DFT results

Task: estimate the HSE06 + spin-orbit coupling result for conduction electrons in LuB$_{2}$C$_{2}$ (space group P4/mbm).
Answer: largest ratio of power factor to scattering time at 300 K 1.2 ×10¹⁰ W/(m K² s), largest ratio of power factor to scattering time at 600 K 3.7 ×10¹⁰ W/(m K² s) and largest ratio of power factor to scattering time at 900 K 6.3 ×10¹⁰ W/(m K² s)